First-principles data

NaLi3(NO3)4 in R32 | r²SCAN | field gradient Vzz (Na): -0.57 ×10²¹ V/m² | field gradient's asymmetry (Na): 0.00 | quadrupole coupling size (Na): 1.44 MHz | highest NQR line (Na): 0.722 MHz | field gradient Vzz (Li): -0.019 ×10²¹ V/m² | field gradient's asymmetry (Li): 0.90
Ca2Au3Ga2 in Cmcm | r²SCAN | field gradient Vzz (Ga): 5.12 ×10²¹ V/m² | field gradient's asymmetry (Ga): 0.27 | quadrupole coupling size (Ga): 21.2 MHz | highest NQR line (Ga): 10.7 MHz
monoclinic Sr₅YTe₆ in No. 12 | r2SCAN+rVV10 | field gradient Vzz (Y): 0.13 ×10²¹ V/m² | field gradient's asymmetry (Y): 0.79
monoclinic CsSnSbS₃ in No. 11 | r2SCAN+rVV10 | field gradient Vzz (Cs): 9.15 ×10²¹ V/m² | field gradient's asymmetry (Cs): 0.59 | quadrupole coupling size (Cs): 0.759 MHz | highest NQR line (Cs): 0.157 MHz | field gradient Vzz (Sn): -17.0 ×10²¹ V/m² | field gradient's asymmetry (Sn): 0.00
monoclinic Cu₃(OH)₂F₄ in No. 14 | r2SCAN+U | field gradient Vzz (O): 7.91 ×10²¹ V/m² | field gradient's asymmetry (O): 0.21 | quadrupole coupling size (O): 4.89 MHz | highest NQR line (O): 1.46 MHz | field gradient Vzz (H): 3.38 ×10²¹ V/m² | field gradient's asymmetry (H): 0.02
rhombohedral Y₅Fe₂B₆ in No. 166 | r²SCAN | field gradient Vzz (Fe): 0.94 ×10²¹ V/m² | field gradient's asymmetry (Fe): 0.00 | field gradient Vzz (B): 0.39 ×10²¹ V/m² | field gradient's asymmetry (B): 0.30 | quadrupole coupling size (B): 0.383 MHz | highest NQR line (B): 0.194 MHz
tetragonal Pd₈Sn₂As in No. 123 | r²SCAN | field gradient Vzz (Sn): -0.77 ×10²¹ V/m² | field gradient's asymmetry (Sn): 0.00 | field gradient Vzz (As): 0.90 ×10²¹ V/m² | field gradient's asymmetry (As): 0.00 | quadrupole coupling size (As): 6.73 MHz | highest NQR line (As): 3.37 MHz
cubic GdPt₃ in No. 221 | r²SCAN | field gradient Vzz (Gd): 0.00 ×10²¹ V/m²
tetragonal ordered Sr₂.₅Ca₀.₅Zn₂ in No. 123 | r²SCAN | field gradient Vzz (Ca): 0.04 ×10²¹ V/m² | field gradient's asymmetry (Ca): 0.00 | quadrupole coupling size (Ca): 0.040 MHz | highest NQR line (Ca): 0.009 MHz
β-tellurium(IV) oxide in No. 61 | r2SCAN+rVV10 | field gradient Vzz (Te): -49.4 ×10²¹ V/m² | field gradient's asymmetry (Te): 0.26
Ag4Au3Zn in Immm | r²SCAN | field gradient Vzz (Zn): 1.96 ×10²¹ V/m² | field gradient's asymmetry (Zn): 0.19 | quadrupole coupling size (Zn): 5.79 MHz | highest NQR line (Zn): 1.72 MHz
monoclinic K₂ScCrO₄ in No. 10 | r2SCAN+U | field gradient Vzz (Sc): 3.72 ×10²¹ V/m² | field gradient's asymmetry (Sc): 0.19 | quadrupole coupling size (Sc): 19.8 MHz | highest NQR line (Sc): 4.23 MHz | field gradient Vzz (Cr): 1.41 ×10²¹ V/m² | field gradient's asymmetry (Cr): 0.28
La2Ru3Si5 in P4/mnc | r²SCAN | field gradient Vzz (La): 6.78 ×10²¹ V/m² | field gradient's asymmetry (La): 0.24 | quadrupole coupling size (La): 33.8 MHz | highest NQR line (La): 7.20 MHz
Ta2GaC MAX phase in P63/mmc | r²SCAN | field gradient Vzz (Ta): 9.25 ×10²¹ V/m² | field gradient's asymmetry (Ta): 0.00 | quadrupole coupling size (Ta): 709 MHz | highest NQR line (Ta): 152 MHz | field gradient Vzz (Ga): -12.8 ×10²¹ V/m² | field gradient's asymmetry (Ga): 0.00
monoclinic Na₂BaFeV₂O₈ in No. 12 | r2SCAN+U | field gradient Vzz (Na): -0.67 ×10²¹ V/m² | field gradient's asymmetry (Na): 0.16 | quadrupole coupling size (Na): 1.69 MHz | highest NQR line (Na): 0.851 MHz | field gradient Vzz (Ba): -18.5 ×10²¹ V/m² | field gradient's asymmetry (Ba): 0.03
orthorhombic ordered Cs₀.₆Li₀.₄I in No. 44 | r2SCAN+rVV10 | field gradient Vzz (Li): 0.037 ×10²¹ V/m² | field gradient's asymmetry (Li): 0.96 | quadrupole coupling size (Li): 0.035 MHz | highest NQR line (Li): 0.020 MHz
orthorhombic Ni₂CoTe₂ in No. 72 | r²SCAN | field gradient Vzz (Ni): -1.66 ×10²¹ V/m² | field gradient's asymmetry (Ni): 0.61 | quadrupole coupling size (Ni): 6.51 MHz | highest NQR line (Ni): 3.45 MHz | field gradient Vzz (Co): -0.66 ×10²¹ V/m² | field gradient's asymmetry (Co): 0.10
CsCuMgF6 in Imma | r²SCAN | field gradient Vzz (Cs): -0.30 ×10²¹ V/m² | field gradient's asymmetry (Cs): 0.92 | quadrupole coupling size (Cs): 0.025 MHz | highest NQR line (Cs): 0.005 MHz | field gradient Vzz (Cu): 4.69 ×10²¹ V/m² | field gradient's asymmetry (Cu): 0.14
CaLaCuTeS2 in Cmcm | r2SCAN+rVV10 | field gradient Vzz (Te): -12.5 ×10²¹ V/m² | field gradient's asymmetry (Te): 0.12 | field gradient Vzz (S): 4.58 ×10²¹ V/m² | field gradient's asymmetry (S): 0.22 | quadrupole coupling size (S): 7.68 MHz | highest NQR line (S): 3.87 MHz
monoclinic C₈H₄MnO₄ in No. 13 | r2SCAN+rVV10 | field gradient Vzz (Mn): -2.83 ×10²¹ V/m² | field gradient's asymmetry (Mn): 0.99 | quadrupole coupling size (Mn): 22.6 MHz | highest NQR line (Mn): 5.97 MHz
monoclinic AgZnAl₄ in No. 12 | r²SCAN | field gradient Vzz (Ag): 0.94 ×10²¹ V/m² | field gradient's asymmetry (Ag): 0.28 | field gradient Vzz (Zn): 1.23 ×10²¹ V/m² | field gradient's asymmetry (Zn): 0.94 | quadrupole coupling size (Zn): 3.64 MHz | highest NQR line (Zn): 0.972 MHz
CeBeH5 in Imm2 | r²SCAN | field gradient Vzz (Be): 0.34 ×10²¹ V/m² | field gradient's asymmetry (Be): 0.07 | quadrupole coupling size (Be): 0.433 MHz | highest NQR line (Be): 0.217 MHz
hexagonal Ba₂Mn₂Bi₂O in No. 194 | r2SCAN+rVV10 | field gradient Vzz (Mn): -4.81 ×10²¹ V/m² | field gradient's asymmetry (Mn): 0.02 | quadrupole coupling size (Mn): 38.4 MHz | highest NQR line (Mn): 11.5 MHz | field gradient Vzz (Bi): -18.9 ×10²¹ V/m² | field gradient's asymmetry (Bi): 0.01
tetragonal HoCo₂Si₂ in No. 139 | r²SCAN | field gradient Vzz (Co): -3.67 ×10²¹ V/m² | field gradient's asymmetry (Co): 0.00 | quadrupole coupling size (Co): 37.3 MHz | highest NQR line (Co): 8.00 MHz | field gradient Vzz (Si): 1.95 ×10²¹ V/m² | field gradient's asymmetry (Si): 0.00